According to harmonic transition-state theory on r²SCAN+rVV10//rev-vdW-DF2, the reaction Mo((CH3)3CN)2(N(CH3)2)2* → Mo(CH3C(CH2)(CH3)N)((CH3)3CN)(N(CH3)2)2* + H* on Mo(110) precovered with 3.4 C2H5 per nm² (1.75 nm² cell) (remark: the same calculation in rev-vdW-DF2 missed its lab check on clean surfaces' barriers; the layer rearranges into a higher form than its reference, and a lower one may exist; may be too fast, as any rise to the separated fragments isn't counted) has a log10(k_1/s⁻¹), forward step, T = 200 °C of 6.4, a log10(k_1/s⁻¹), forward step, T = 300 °C of 7.5, a log10(k_1/s⁻¹), forward step, T = 400 °C of 8.3 and a common logarithm of the reaction probability per surface collision from the gas phase at 300 °C, layer blocking not included of 0.0.

At the r²SCAN-D4//ωB97X-D3(BJ) level, electron-impact ion-pair formation from gas-phase SeF5 giving SeF4⁺ and F⁻ (remark: not checked against measurements) shows a thermodynamic threshold (T = 0 K) of 10.40 eV.